Computed values

Y2ScInN4 (yttrium scandium indium nitride) (P2/m) by PET-OMat-S (machine-learned potential) → G_VRH 100.5 GPa, Hill Young's modulus EH 250.7 GPa, ν (Hill average) 0.247, speed of sound (longitudinal, polycrystalline) 7.032 km/s, S-wave velocity of the polycrystalline material 4.077 km/s, elastic-constant Debye temperature TD 565.6 K
ScTaAlAs (scandium tantalum aluminum arsenide) (Pmmn) by r²SCAN → crystallographic density Dx 7.070 g/cc, mean NN distance 2.629 Å, lattice constant a 3.466 Å, cell length b 5.360 Å, lattice parameter c 8.288 Å, average Al-site bond length (6 nearest neighbors) 2.744 Å
CuF (copper fluoride) (I4/mmm) by r²SCAN → net spin moment 0.0 Bohr magnetons per atom
intermetallic NbMn2Al (Fm-3m), ε_biax = +1% in the (001) plane by GGA-PBEsol → net spin moment 0.5 Bohr magnetons per atom
BiSbSeTe2 (R3m) by PBEsol+D3(BJ) → G_VRH 28.40 GPa, Hill Young's modulus EH 70.93 GPa, elastic constant C11 93.23 GPa, elastic constant C12 22.78 GPa, elastic constant C13 33.80 GPa, elastic constant C33 60.87 GPa
ordered Ga1.5Al0.5O3 (R3), +1.5% [0001] uniaxial strain by GFN1-xTB (tight binding) → V/N 10 Å³ per atom
TiCoGe (P-62m), -1.2% biaxial strain in the (11-20) plane by GGA-PBE → net spin moment 0.1 Bohr magnetons per atom
Pt3Cd3Ge2 (platinum cadmium germanide) (Pmm2) by GGA-PBEsol → DOS within ~0.2 eV of EF 0.348 states/eV per atom
ordered Sn0.5Si0.5O2 (P2), -3% [010] uniaxial strain by PBE0@PBE → calculated min. direct gap 4.685 eV
Pb3ZrTi2O9 (lead zirconium titanium oxide) (Cmm2) by SevenNet-0 (machine-learned potential) → V/N 14 Å³ per atom
MgCdSn2O6 (magnesium cadmium tin oxide) (R3) by MACE-MPA-0 (machine-learned potential) → V/N 13 Å³ per atom
ZnSnO2 (zinc tin oxide) (Pmm2), pressure: 4 GPa by PBEsol+D3(BJ) → calculated electronic band gap 1.0 eV